Simulation summary

Crystal, Space group, Case, measured, Method, Remark, Result
V2Mo2S5Te3, Cm, "Sb(Te) (site 3 of 3), 1 of 6 replaced", -, PET-MAD-S 1.6 (machine-learned potential), doubtful: it includes the strain energy of another functional's geometry, energy of substitution 0.61 eV
Ta5Sb4, I4/m, "(001) surface, 3.5 Å thin film", -, HISS, -, WF 4.23 eV
orthorhombic LaInO3, Pnma, "Ca substituting for La, 1 in 8", -, r2SCAN, "doubtful: the moment doesn't fit the electron count, so bands are partly filled on this k-mesh", total spin moment per cell 0.728 Bohr magnetons; maximum atom-resolved spin moment 0.042 Bohr magnetons
YGe2TaO8, I-4, "neutral V(O) (site 1 of 2), 24-atom supercell", -, DSH, -, calculated max. energy gap near E_F 3.932 eV; calculated energy gap between occupied and unoccupied states 3.932 eV
stannite ZnCu2SiTe4, -, "Mo(Si), 1 of 5 replaced", "undoped ZnCu2SiTe4 (stannite, I-42m): band gap 1.47 eV (300 K, direct)", HSE06, -, calculated max. energy gap near E_F 1.243 eV; calculated energy gap between occupied and unoccupied states 1.243 eV; total spin moment per cell 2 Bohr magnetons; maximum atom-resolved spin moment 1.848 Bohr magnetons
silver aluminum sulfide, Pna21, "(010) surface, 11.8 Å thin film", -, PET-MAD-S 1.6 (machine-learned potential), -, specific surface energy 0.51 J/m2
triclinic W2La2O9, -, "Gd(La) (site 1 of 2), 1 of 4 replaced", -, r2SCAN, -, total spin moment per cell 7 Bohr magnetons; maximum atom-resolved spin moment 6.753 Bohr magnetons
Ga2IrRuSr, I-4m2, "(100) surface, 8.5 Å thin film", -, HSE06, -, WF 3.86 eV
Ga6VTi5, Immm, "(001) surface, 11.7 Å thin film", -, HSE06, -, average DOS within approximately ±0.2 eV of the Fermi level 0.477 states/eV per atom
CoIrGe2, P4/mmm, "(110) surface, 8.2 Å thin film", -, PBEsol, -, WF 4.85 eV
Rh5V3, Amm2, -, -, PBEsol, -, average DOS within approximately ±0.4 eV of the Fermi level 1.003 states/eV per atom
MnO, P42/mmc, -, -, HSE06, -, net magnetic moment μ 2.47 μB/atom
IrFeLaSi2, I-4m2, "(100) surface, 10.2 Å thin film", -, PET-OMat-S (machine-learned potential), -, specific surface energy 1.73 J/m2
Sc3AuO, I4/mcm, -, -, vdW-DF-cx, -, average DOS within approximately ±0.4 eV of the Fermi level 0.490 states/eV per atom
Ga5Zr3, Cmcm, "(110) surface, 11.0 Å thin film", -, HSE06, doubtful: it includes the strain energy of another functional's geometry, specific surface energy 1.72 J/m2
In2PtIrMg4, P-6m2, "(11-20) surface, 11.5 Å thin film", -, PBEsol, -, average DOS within approximately ±0.2 eV of the Fermi level 0.558 states/eV per atom
AlPd6Hf, P4/mmm, "neutral V(Pd) (next to 2 Al, 2 Hf and 8 Pd), 32-atom cell, chemical potentials of the pure elements", -, HSE06, doubtful: it includes the strain energy of another functional's geometry, formation enthalpy 2.06 eV
PtSn2ZrSe8, C2, "sheet, 2-layer", -, rVV10, -, CBM effective mass 0.65 m₀
MnNaCs2H6, P-3m1, "neutral V(H), 30-atom supercell", -, vdW-DF-cx, -, total spin moment per cell 6.998 Bohr magnetons; maximum atom-resolved spin moment 2.770 Bohr magnetons
ReCoSr2O6, P21/c, "(010) surface, 5.5 Å thin film", -, HSE06, not the ground state, calculated band gap E_g 2.05 eV
Sc2SbBi, P63/mmc, "Cd substituting for Sc, 1 in 16", -, HSE06, -, average DOS within approximately ±0.4 eV of the Fermi level 0.149 states/eV per atom
Pd5La2P2, P4/mmm, "Se(P), 1 of 8 replaced", -, HSE06, doubtful: this method may have relaxed the cell to another structure than the given one, average DOS within approximately ±0.4 eV of the Fermi level 0.188 states/eV per atom
Ga2GeTe, I-42d, "(110) surface, 4.2 Å film", -, LDA, -, calculated minimum direct band gap 1.164 eV
Al3PAs2, P63mc, "Se(As) (site 1 of 2), 1 of 16 replaced", -, r²SCAN+D3(BJ)-ATM, doubtful, energy of substitution 0.70 eV
Ga6Y2La, P-31m, "Ge(Ga), 1 of 18 replaced", -, PET-MAD-S 1.6 (machine-learned potential), -, energy of substitution -0.02 eV
Pd9AgBi2, P4/mmm, "Au substituting for Pd (site 2 of 4), 1 in 18", -, MACE-MPA-0 (machine-learned potential), -, energy of substitution 0.24 eV
MoW3Si2C6, P3m1, "neutral V(C) (site 6 of 6), 48-atom cell, chemical potentials of the pure elements", -, PET-OMat-S (machine-learned potential), -, formation enthalpy 0.44 eV
W2STe3, Pmn21, "neutral V(W) (next to 6 Te), 24-atom supercell", -, HSE06, -, calculated energy gap between occupied and unoccupied states 0.000 eV
AgOF, C2/m, "(010) surface, 9.6 Å thin film", -, HSE06, -, ionization energy 6.27 eV
D03-ordered triiron aluminide, -, "Ga(Fe) (next to 8 Fe), 8.33% Ga-doped", -, HSE06, -, average DOS within approximately ±0.4 eV of the Fermi level 0.423 states/eV per atom; spin polarisation near the Fermi level -54.69 %; total spin moment per cell 29.67 Bohr magnetons; maximum atom-resolved spin moment 2.966 Bohr magnetons
ZnBeGe2N4, I-4, "Sn(Ge) (site 2 of 2), 1 of 10 replaced", -, r2SCAN, -, energy of substitution 1.15 eV
Mo9Ta2, P-1, "(100) surface, 15.5 Å thin film", -, LDA, -, average DOS within approximately ±0.2 eV of the Fermi level 0.777 states/eV per atom